First-principles data

Crystal	Case	Functional	Remark	ΔE_B(Cl 2p) relative to Cl_C (q = +3) [eV]	Initial-state contribution to the Cl 2p core-level shift relative to substitutional Cl on the C site in charge state +3 [eV]	Final-state component of the Cl 2p CLS (vs. Cl_C with q = +3) [eV]
4H-SiC	carbon-site chlorine neighboring carbon-site boron (Cl_C–B_C), 4H polytype, charge -2, on the C site with 4 Si at 1.88 to 1.90 Å and the C site with 4 Si at 1.89 Å, atom: Cl with 4 Si at 2.17 to 2.62 Å, part of the defect	r2SCAN ΔSCF	such values missed their lab check, which had only other elements	-2.99	-3.06	0.07